Computed values

[r²SCAN] Sr2Pt2Ga3Sn (Cm): plasma frequency = 4.19 eV, vF,rms = 6.10 ×10⁵ m/s, figure of merit ρ0λ = 18.2 ×10⁻¹⁶ Ω m², plasma frequency along the direction where it is lowest = 3.54 eV, maximum plasma frequency = 5.13 eV, ρλ along the most favorable axis = 13.0 ×10⁻¹⁶ Ω m²
[r²SCAN+rVV10] C14H12F2MgO6 (P21/c): energy above hull (E_hull) = 216 meV per atom, cohesive energy Ec = 5.14 eV atom⁻¹, ρ = 1.65 g/cc
[r²SCAN] La2IrAgZn4 (Amm2, orthorhombic): minimum Zn–Zn interatomic distance = 2.64 Å, nearest-neighbour Ir–Zn distance = 2.68 Å, nearest-neighbour Ag–Zn distance = 2.71 Å, nearest-neighbour La–Ir distance = 2.78 Å, nearest-neighbour La–Ag distance = 2.92 Å
[r²SCAN] ZnGa8 (I4/mmm, tetragonal): formation energy = 0.15 eV atom⁻¹
[r²SCAN] Ta4NiAl (P4/mcc, tetragonal): volume-normalised absorption cross-section of a small spherical particle in water over 400–700 nm = 12 μm²/μm³, volume-normalised absorption cross-section of a small spherical particle in water over 700–1350 nm = 3.8 μm²/μm³
[r²SCAN] Ta4Nb5Ru (P4/mmm, tetragonal): nearest-neighbour Nb–Ru distance = 2.78 Å, nearest-neighbour Ta–Nb distance = 2.83 Å
[r²SCAN] SrAuZn2Si (Imm2, orthorhombic): interband imaginary permittivity ε″ at 0.5 eV = 25, interband imaginary permittivity ε″ at 0.75 eV = 16, interband imaginary permittivity ε″ at 1 eV = 14, interband imaginary permittivity ε″ at 1.25 eV = 12, interband imaginary permittivity ε″ at 1.5 eV = 19, interband imaginary permittivity ε″ at 2 eV = 17
[r²SCAN] CeCm4O10 (I4/mmm, tetragonal): Ce 5d electron count per atom (filled states) = 1.3, Ce 5d-band center vs. EF (occupied states) = -3.45 eV, Ce 4f electron count per atom (filled states) = 0.9, Ce 4f-band center vs. EF (occupied states) = -1.77 eV, Cm 6d orbital occupancy per atom = 1.3, occupied Cm 6d band center relative to the Fermi level = -3.50 eV
[r²SCAN] NpCu2Ge2 (I4/mmm, tetragonal): volume per atom = 17.2 Å³ per atom
[r²SCAN] CaIrInGa (Cmc21, orthorhombic): ρλ figure of merit along the worst transport axis = 27.8 ×10⁻¹⁶ Ω m²
[r²SCAN] Sc2S3 (C2/c, monoclinic): Pugh's ductility index (B/G) = 1.50, compressional wave velocity = 6.51 km/s, shear-wave speed cs = 3.87 km/s, mean sound velocity vm = 4.28 km/s, Debye temperature = 460 K, minimal lattice thermal conductivity (k_min) = 1.0 W m-1 K-1
[r²SCAN] PdAu3Ga3 (C2/m): nearest-neighbour Pd–Ga distance = 2.47 Å, nearest-neighbour Au–Ga distance = 2.53 Å
[r²SCAN] BaAlV2O8 (P-3m1, trigonal): V magnetic moment = -0.06 μ_B
[r²SCAN] CaGa4Al2 (Cmcm): unscreened intraband plasma energy = 4.75 eV, smallest principal value of unscreened ħω_p = 2.61 eV, position of the lowest plasmon resonance = 13.80 eV, solar absorptance at zero transmittance = 38 %, light transmittance τv of a 10 nm layer = 11 %, energy width ΔE of the hyperbolic window = 0.20 eV
[r²SCAN+rVV10] Ba2MnTeSe2 (Pnma, orthorhombic): volume per atom = 32.0 Å³ per atom
[r²SCAN+U] FeBPO4(OH)2 (P3221): K0 = 94 GPa